According to GFN1-xTB (tight binding), alpha-Sn [Fd-3m] (+1.5% biaxial strain in the (110) plane) has an energy relative to the unstrained cell of 4.826 meV/atom and a mean in-plane stress, positive in tension of 1.395 GPa.
According to DFT (PBEsol), 2H-silicon (ε_[11-20] = +2.4%, uniaxial) has a lowest optical phonon at the zone centre (negative if imaginary) of 93.29 cm⁻¹.
At the r2SCAN meta-GGA level, Ti<sub>2</sub>NbAl<sub>5</sub> [P4/mmm, #123] shows an elastic constant C33 of 228.6 GPa, an elastic constant C44 of 106.7 GPa, a Poisson's ratio (Hill average) of 0.220, a longitudinal speed of sound in a polycrystal of 7.533 km/s, a transverse speed of sound in a polycrystal of 4.514 km/s and an elastic Debye temperature of 590.9 K.
At the PET-OMAD-S (machine-learned potential) level, K2Te [Fm-3m] shows a bulk modulus of 13 GPa.